crystal & symmetry & case & lab value & method & calculated width of the largest electronic gap close to E_F [eV] & calculated ε(lowest unoccupied) − ε(highest occupied) [eV] \\
\hline
GeS2 & I-42d & Zn-for-Ge substitution, 1 of 10 replaced & undoped GeS2 (phase not stated): band gap = 3.4 eV & r2SCAN & 2.560 & 0.000 \\